Computed values

formula & space group & method & remark & result \\
\hline
MgPt$_4$ & Imma & r²SCAN & - & unscreened free-electron (Drude) plasma energy 5.16 eV; minimum unscreened plasma energy over polarizations 3.95 eV; lowest plasmon excitation energy 22.92 eV; plasmonic FOM (−Re ε/Im ε) at 633 nm 0.59; solar absorptance of an opaque sample 29 %; visible transmittance T$_{vis}$ at a film thickness of 10 nm 18 % \\
F$_6$FeSr$_2$ & P2$_1$/c & r2SCAN+U & - & volume per atom 15 Å³ per atom \\
CrV2O7 & Pa-3 & r2SCAN+U & - & ⟨V$_{Bader}$⟩(Cr) 6.6 Å³; ⟨V$_{Bader}$⟩(V) 7.8 Å³; ⟨V$_{Bader}$⟩(O) 17.4 Å³ \\
Ru$_5$Sc$_6$Sn & Immm & r²SCAN & metallic, and in good metals electrons carry most of the heat & bulk modulus divided by modulus of rigidity 2.18; longitudinal sound velocity v$_L$ 5.57 km s⁻¹; transverse acoustic velocity 2.97 km s⁻¹; Debye velocity 3.32 km s⁻¹; Θ$_D$ 383 K; minimum lattice thermal conductivity κ$_{min}$ 0.96 W/(m K) \\